First-principles data

formula  space group  case  theory  remark  result
reaction 3 Rh(C2H4)2Cp(g) + 4/3 Si3H8(g) → Rh3Si4(s) + 3 CpH(g) + 6 C2H4(g) + 23/6 H2(g)  -  -  RPBE//rev-vdW-DF2  this method missed its lab check, putting depositions too far uphill  electronic reaction energy -5.11 eV; reaction free energy with each gas at 1 bar (200 °C) -10.69 eV; reaction free energy with each gas at 1 bar (300 °C) -11.79 eV; reaction free energy with each gas at 1 bar (400 °C) -12.87 eV
dissociation of adsorbed Al(CH<sub>3</sub>CH(CH<sub>2</sub>)CH<sub>3</sub>)2I into adsorbed Al(CH<sub>3</sub>CH(CH<sub>2</sub>)CH<sub>3</sub>)I and CH<sub>3</sub>CH(CH<sub>2</sub>)CH<sub>3</sub> on Al/Sc-terminated Al<sub>3</sub>Sc(111)  -  -  r2SCAN+rVV10//rev-vdW-DF2  this method puts whole depositions too far uphill; an adsorbate has partly split  reaction energy (each species adsorbed separately) -0.09 eV
HBr-induced splitting of Ga(OH)<sub>2</sub>(H<sub>2</sub>O)-PH<sub>2</sub> (GaP model cluster) at its Ga–P bond under aqueous conditions  -  3 additional explicit water molecules, 1 M preassociated etchant, incoming ligand binds to the metal first  ωB97M-V/C-PCM//B3LYP-D4  this method missed its lab check; the metal has fewer neighbors than in many solids, so may react far more easily than its film; the metal may hold too few waters; ωB97M-V's barriers on metals are below measured ones  Gibbs energy barrier at 25 °C (largest rise from the reactants or any minimum reached first) 72.3 kJ/mol; log10 of the Eyring rate per bond in s⁻¹ (25 °C, 1 mol/L of preassociated etchant) 0.1
Ir(CH3C(O)CC(CH3)O)(cod) adsorbed on Ir(111)  -  cod: 1,5-cyclooctadiene  rev-vdW-DF2  this method missed its lab check  formation energy (against Ir(s), CH4(g), H2O(g) and H2(g)) 11.04 eV
C at the asymmetric 35.4° grain boundary (1 -4 1)/(-11 -4 5) (Σ27) in fcc Cu  -  energetically lowest configuration sampled, 9.83 solute atoms per square nanometre  LAK + Landauer transport  the same calculation in r2SCAN missed its lab check on pure metals' clean boundaries; the solute changed the boundary's structure; a lower structure may exist  specific resistance added to the clean boundary's 0.52 fΩ m²; specific resistance 0.691 fΩ m²; mean electron reflection probability 43.8 %; Landauer conductance per area 0.6340 ×10¹⁵ S/m²
reactant complex for gas-phase oxidative addition of NH<sub>3</sub> to Ru(CH<sub>2</sub>CHCHCH<sub>2</sub>)(CO)<sub>2</sub> to give RuH(CH<sub>2</sub>CHCHCH<sub>2</sub>)(NH<sub>2</sub>)(CO)<sub>2</sub>  -  calculated as a singlet  ωB97X-D3(BJ)  -  N-H distance (bond that the reaction breaks) 1.01 Å; N-H Mayer bond order (bond that the reaction breaks) 0.97; Ru-N distance (bond that the reaction forms) 2.23 Å; Ru-N Mayer bond order (bond that the reaction forms) 0.35; Ru-H distance (bond that the reaction forms) 2.73 Å; Ru-H Mayer bond order (bond that the reaction forms) 0.00
Co  P63/mmc  free-standing 0.61 nm diameter [2-1-10] nanowire, 7 atoms per repeat  PBEsol  -  share of the bulk's bonds lost in the ideal cut (bonds of up to 2.92 Å) 36 %; share of undercoordinated atoms in the ideal cut 86 %
Ge-I  -  substitutional Se impurity, charge state +1, 1 unpaired electron, free-carrier scattering neglected, defect concentration 1 × 10²⁰ cm⁻³, T = 300 K, RTA  HSE06 (partly with r2SCAN force constants) + T-matrix and Boltzmann transport  the same calculation in r2SCAN missed its lab check on dopants that give free carriers; leaves out scattering by the defect's spin or reorientation; from a small supercell, whose images affect the defect strongly  phonon frequency (below which 50% of the heat is carried) 1.1 THz; phonon mean free path (below which 50% of the heat is carried) 700 nm